Computed values

According to HSE, a Si vacancy near the interface of nitrided SiO2 on Si(110) (2.7 Å into the Si from interface 1, at a site bonded to 4 Si, Fermi level at the VBM of Si, against Si) (remark: one site in one model; a nearby site is lower; a lower state of another sort isn't counted; not checked against measurements) has a formation energy, charge state -2 of 5.48 eV. At the TASK on r2SCAN geometries level, CdTe (F-43m) with N on 1.56% of the Te sites (2.3×10²⁰ cm⁻³) (periodic array of neutral dopants, at the undoped r2SCAN+rVV10 lattice, no spin-orbit coupling) (remark: the same calculation in HSE06 missed its lab check) shows a rigid-band blue shift of the absorption edge of the undoped host at the same hole density of 0.161 eV, an optical m* (undoped host, RBA, same hole density p) of 0.604 m_e and an unscreened plasma energy Ep for an equal density of holes in the frozen band structure of the undoped crystal of 0.718 eV. At the r2SCAN+rVV10//rev-vdW-DF2 level, the reaction Rh(acac)(cod)* → Rh(cyclo[CCH2CH2CHCHCH2CH2CH])(acac)* + H* on Rh(211) precovered with 5.6 CH3 per nm² (1.78 nm² cell, acac: acetylacetonate, cod: 1,5-cyclooctadiene) (remark: the same calculation in rev-vdW-DF2 missed its lab check on clean surfaces' barriers; the slab's lower magnetic state isn't used) shows an ETS − EIS, with the adsorbed reactant as initial state of 0.40 eV and a saddle-point energy with respect to the gaseous reactant of -1.22 eV. At the r2SCAN-D4//ωB97X-D3(BJ) (ωB97X-V for some structures) level, the product complex of the gas-phase abstraction Ni(acac)2 + NH2 → Ni(CH3C(O)CHC(CH2)O)(acac) + NH3 (quartet; acac: acetylacetonate) (remark: not checked against measurements; a ground state's spin is unsure) shows a 298 K enthalpy referenced to the isolated reactants of -134.5 kJ mol⁻¹. According to CCSD(T)//ωB97X-D3(BJ), the gas-phase dissociative electron attachment e⁻ + LaCl2(NHtBu) → LaCl2 + NHtBu⁻ (remark: not checked against measurements) has a thermodynamic energy threshold E_thr at 0 K of 3.27 eV. At the rev-vdW-DF2 level, Al(CH3CH(CH2)CH3)3 adsorbed on Al-terminated RuAl(100) precovered with 1.9 Me-amd per nm² (1.61 nm² cell, Me-amd: N,N'-dimethylacetamidinate) shows a shortest adsorbate-surface Al-Al bond length of 2.65 angstrom, a smallest bond length between Al of the adsorbate and Ru of the surface of 2.67 angstrom, a smallest bond length between C of the adsorbate and Al of the surface of 2.20 angstrom, a smallest bond length between H of the adsorbate and Al of the surface of 2.01 angstrom, a r_max(Al–C), adsorbate-internal bonds of 2.28 angstrom and a longest C-C bond length in the adsorbate of 1.55 angstrom. According to r²SCAN, a complex of a hafnium-on-aluminum substitution and a hydrogen interstitial defect in corundum (aluminium oxide) (net spin 1 μB at charge +1 and 0 μB at charge 0) (remark: one charge is never the lowest (negative U)) has a ΔQ (+1/0) of 2.15 amu^½ Å and a maximum atomic displacement between charge states +1 and 0 of 0.22 angstrom. According to HSE06 ΔSCF on r2SCAN geometries, a complex of an indium-on-gallium substitution and the gallium vacancy in gallium mononitride (charge -3, atom: Ga with 4 N at 1.84 to 1.99 Å, 3.1 Å from the defect) (remark: such values missed their lab check, which had only other elements) has a Ga 2p core-level shift relative to the perfect crystal of -1.50 eV. According to rev-vdW-DF2, the band of the rock of CH3 bonded to N (the 3rd highest in wavenumber of 3 such; 2 modes per cell) at the reacting site before the step O-H* + (O)2Hf(C5H5)(NMe2)* → (O)3Hf(C5H5)* + HNMe2 (earlier: HfCp(NMe2)3 binds at O-H and loses NMe2 as HNMe2, then the grafted group loses NMe2 as HNMe2 to another O-H) on amorphous SiO2 with 4.1 OH per nm² (1.5 nm² cell) (remark: not checked against measurements; one small patch, and a learned potential made the glass) has an infrared intensity I⊥ (per cell, field perpendicular to the surface plane) of 0.5 km/mol. At the r2SCAN+rVV10 level, a metal–ferroelectric–metal stack (P4mm KNbO3 (001) film, IrAl (001) electrodes with Ir termination, short-circuited) (16 cation planes thick, ending in NbO2 below and KO above, CsCl-type IrAl strained to fit the film, abrupt single-domain model, polarized toward the top interface, reached by spontaneous reversal from the opposite polarity) (remark: not checked against measurements; the electrode is strained by up to 6.1%; carriers spilled into the film in r2SCAN+rVV10, so barriers and fields reflect a pinned band edge, not the interface) shows a polarization perpendicular to the film for the geometry of its central layers, taken at zero electric field of 33.4 μC/cm2. At the r2SCAN+rVV10 level, the etch step CF4(g) → CF3 (near the surface, with no covalent bond to it) + F (on 1 Ga) (CF4 breaking its C-F bond) on bare GaP(110) (1.25 nm² cell) shows an interatomic F-C distance in the activated complex (bond cleaved by the reaction) of 2.20 angstrom and a lower bound for the TS imaginary mode (magnitude) of 181 1/cm. According to r²SCAN, H diffusion along the (11-24)[1-100] symmetric tilt grain boundary in hcp Ru (remark: this method missed its lab check) has an Em(H_i) along [1-100] of 0.74 eV and an Em(H_i) along [22-4-3] of 0.68 eV. According to r²SCAN, an O atom (bonded to 2 In and 2 Zn; 3.74 Å from the defect) at interstitial H (charge +1; as a hydroxyl; nearest metals In at 2.5 Å, In at 2.6 Å, Zn at 2.7 Å, In at 2.8 Å and Zn at 2.9 Å) in a-In-Zn-O (cation ratio In:Zn = 2:1) (remark: such values missed their lab check; a learned potential made the glass) has a ¹⁷O C_Q of 2.00 MHz and a quadrupolar asymmetry of 0.44. At the PBEsol ΔSCF on r2SCAN+rVV10 geometries level, a C atom (bonded to 2 H and 2 C; one of 2 alike) of intact adsorbed BuSH on hydroxylated monoclinic HfO2(-111) surface (2.3 terminal OH/nm², 2.3 bridging OH/nm²) (coverage 0.76 per nm²) (remark: not checked against measurements) shows a core-level C 1s binding-energy shift (relative to C bonded to 2 H and 2 C in gaseous BuSH, the lower in binding energy of 2 such) of -0.85 eV. According to HSE, a hydrogen-on-nitrogen substitution in beta-trisilicon tetranitride (P63/m) (2c (on the threefold axis) N site, charge -2, H relaxed off the site, like an interstitial beside a vacancy) has a closest H···Si contact distance among Si atoms adjacent to H or to its site before relaxation of 1.57 angstrom, a hydrogen–silicon separation (2nd closest Si atom neighbouring H or its initial position) of 1.68 angstrom, a closest H···N contact distance among N atoms adjacent to H or to its site before relaxation of 2.15 angstrom, a hydrogen–nitrogen separation (2nd closest N atom neighbouring H or its initial position) of 2.17 angstrom, a distance r(H–N) to the 3rd nearest of the N atoms adjacent to H or to its site before relaxation of 2.36 angstrom and a distance r(H–Si) to the 3rd nearest of the Si atoms adjacent to H or to its site before relaxation of 2.47 angstrom. According to HISS, O vacancy close to the Si(001)/Si2N2O interface (0.3 Å into the amorphous Si2N2O from interface 1, at a site bonded to 2 Si) (remark: one site in one model; a metastable level in HSE06; the carrier is trapped on other atoms nearby; not converged with the cell's size; the same calculation in HSE06 missed its lab check) has a trap energy ET − EV for the +2/+1 transition, referenced to the Si valence band of 0.51 eV.